bare CoSi2(111), ending in a Si-Co-Si trilayer, C atom (bonded to 2 H and O, and to Si of the surface) of intact adsorbed HCHO, coverage 0.91 per nm²
functional: r²SCAN ΔSCF on r²SCAN+rVV10 geometries
remark: not checked against measurements
core-level C 1s binding-energy shift (relative to C bonded to 2 H and O in gaseous HCHO, after adding the adsorbate-free surface's work function): -4.35 eV
initial-state part of the C 1s shift (relative to C bonded to 2 H and O in gaseous HCHO, after adding the adsorbate-free surface's work function): -0.09 eV
final-state (screening) part of the C 1s shift (relative to C bonded to 2 H and O in gaseous HCHO, after adding the adsorbate-free surface's work function): -4.26 eV

methylated amorphous SiO2 (a model of SiOCH), with 2.8 Si-CH3 and 1.4 OH per nm², reaction Ru(tmm)(CO)3 → Ru(tmm)(CO)2* + CO (Ru(tmm)(CO)3 = tricarbonyl(trimethylenemethane)ruthenium) at a full inhibitor layer of octylphosphonic acid (bound by OctPO3H2 + OH* → PC8H18O3* + H2O; 0.7 per nm²), 1.45 nm² cell
functional: ωB97M-V//r²SCAN+rVV10
remark: not checked against measurements; a spectator ligand has slipped on or left its metal; from a constrained structure, not a true saddle; one patch of a glass that a learned potential made; the constraint may raise the top; the slab may have a lower form; the true top may be higher
transition-state energy (relative to the separated reactants): 1.47 eV
activation barrier (from the adsorbed state): 2.17 eV
shift of the transition-state energy by the inhibitor (inhibited less uninhibited surface, each at its best site): 0.36 eV

O vacancy occupied by two H in amorphous Ga-Zn oxide with Ga:Zn = 2:1, mean value over the sites
functional: DFT (r2SCAN)
remark: a learned potential made the glass; not checked against measurements; the RPA puts such levels lower in energy
transition level below conduction band (+2/0): -0.18 eV
transition level below conduction band (+2/0, after any downhill hop at each charge): -0.14 eV

zinc blende SiGe, Tc-on-Si substitution, an ordered alloy, charge -1, atom: Ge with 1 Tc at 2.39 Å and 3 Si at 2.40 Å, 2.4 Å from the defect
functional: PBEsol ΔSCF on r²SCAN geometries
remark: such values missed their lab check; one k-point can split like atoms by about 0.3 eV
core-level Ge 2p binding-energy shift (relative to the perfect crystal): -0.75 eV